Sc2AlInN4 (I-4m2), m/n superlattice, m = 1, n = 1 by LDA => hole mass (harmonic mean over directions) 0.672 m_e
VS2, two-dimensional structure, 2L, θ = 180°, S atop V by LDA => magnetic moment 0.00 μB/atom
AuAgInSn (P2/m), m/n superlattice, m = 2, n = 2 by LAK => calculated band gap 0.00 eV
TiCrNi2Sb2 (R3m) by PBEsol => density of states within about 0.4 eV of the Fermi level 0.638 states/eV per atom, spin polarisation near the Fermi level 64.72 %, largest spin moment on one atom 3.295 μB
GaSe, two-dimensional structure by LAK => ionization potential 6.11 eV
InGaSeTe, sheet, two layers, turned 180°, Te over In by LDA (remark: doubtful) => ionization potential 5.66 eV
Mn2Cu2Cd2AlIn (P4mm), m/n superlattice, m = 1, n = 1 by PBEsol => density of states within about 0.4 eV of the Fermi level 0.507 states/eV per atom, spin polarisation near the Fermi level -23.53 %, largest spin moment on one atom 3.186 μB
NbNI, two-dimensional structure, 2L, θ = 180°, I atop N by rev-vdW-DF2 => density of states within about 0.2 eV of the Fermi level 0.549 states/eV per atom
CuAgAl2Se4 (Pc), m/n superlattice, m = 2, n = 2 by PBE => volume 23.7 Å³/atom
TaNbSb4 (P2/m), 1 + 1 superlattice by PBEsol => mean distance from Ta to its 9 nearest neighbours 2.913 Å, mean distance from Nb to its 9 nearest neighbours 2.916 Å
Sc2In2AlGaN6 (Cm), 1 + 1 superlattice by PBE => density 5.024 g/cm³, mean distance to the nearest neighbour 2.005 Å, lattice constant a 5.937 Å, lattice constant b 10.34 Å, lattice constant c 5.388 Å, β of the conventional cell 90.21 °
Ag2Li4BiSb (P4/mmm), 1 + 1 superlattice by PBEsol (remark: doubtful: the cells may differ in a second way, such as a distortion that only some of them made, so their differences needn't come from the stated change) => density 6.717 g/cm³, mean distance to the nearest neighbour 2.858 Å, lattice constant a 4.339 Å, lattice constant c 7.539 Å, mean distance from Sb to its 8 nearest neighbours 2.842 Å, mean distance from Bi to its 8 nearest neighbours 2.907 Å
GeSc2Se2Te2, two-dimensional structure, bilayer, one layer rotated by 180°, Se directly above Se by rev-vdW-DF2 => lattice constant a 3.967 Å, mean distance to the nearest neighbour 2.721 Å, height between the outermost atoms 24.94 Å, spacing of the two layers' centres 14.12 Å
BaPbHf2O6 (P4/mmm) by vdW-DF-cx (remark: doubtful) => hole mass (harmonic mean over directions) 1.601 m_e
ordered Al0.5Ga0.5N (P-4m2), m/n superlattice, m = 4, n = 4 by PBEsol => calculated band gap 2.43 eV
Sn2Si2CGe3 (Pmm2) by MACE-MPA-0 (machine-learned potential) => elastic Debye temperature 221.7 K
ordered W0.5Mo0.5Se2 (P-6m2) by PBE+D3(BJ) => volume 19.8 Å³/atom
InS, two-dimensional structure, bilayer, parallel stacking, S over S by PBE+D3(BJ) => calculated band gap 1.54 eV
Fe2SbSe (P-6m2) by HSE06 => calculated band gap 0.00 eV
PtAu (P4/nmm), 2 + 2 superlattice by PBE => calculated band gap 0.00 eV [experiment: Au0.5Pt0.5 (alloy): band gap = 0 eV (metallic, no gap)]
BiSbSe3, sheet, two layers, turned 180°, Se over Se by r2SCAN (remark: doubtful: it includes the strain energy of another functional's geometry) => binding energy of the two layers -0.005 J/m²
Zr2Sn2S4SeTe3 (Cm), m/n superlattice, m = 1, n = 1 by r2SCAN => density of states within about 0.4 eV of the Fermi level 0.196 states/eV per atom
BeFeNiSi (F-43m) by PBEsol => volume 9.6 Å³/atom
Bi2S3, two-dimensional structure, 2L, θ = 180°, S atop Bi by LDA => calculated smallest direct gap 0.732 eV
SnSiGe (Pmma), m/n superlattice, m = 1, n = 1 by revPBE => density of states within about 0.4 eV of the Fermi level 0.115 states/eV per atom
LiLaCdSbAs (Pmmm), m/n superlattice, m = 1, n = 1 by rSCAN => calculated band gap 0.00 eV
LiAlPI (P63mc) by PBE (remark: doubtful: it includes the strain energy of another functional's geometry) => formation energy -0.17 eV/atom
wurtzite ZnSe (P63mc) by LDA => electron effective mass 0.09 m_e [experiment: ZnSe (zincblende, F-43m): electron mass = 0.14 m_e (300 K)]
Cd2ZnHgS2Se2 (Pm), m/n superlattice, m = 2, n = 2 by HSE06 => calculated band gap 1.11 eV
Y2AlGaN4 (P3m1), m/n superlattice, m = 1, n = 1 by HSE06@PBE => calculated band gap 2.33 eV
ordered In0.5Ga0.5S, two-dimensional structure, bilayer, one layer rotated by 180°, S directly above S by HSE06 (remark: doubtful) => electron affinity 3.83 eV
NaAgAuAs (C2/m), m/n superlattice, m = 2, n = 2 by PBE => formation energy -0.20 eV/atom